Calculated properties

Crystal	Symmetry	Method	Result
MoHfN₂	P6̄m2, hexagonal	DFT-PBEsol	mean density of states in a window of roughly ±0.4 eV centred on EF 0.447 states/eV per atom; highest Gamma-point phonon wavenumber of the calculated cell 625.2 cm^-1
PtTi₃S₃Se₅	P3m1, trigonal	rev-vdW-DF2	mean density of states in a window of roughly ±0.4 eV centred on EF 0.330 states/eV per atom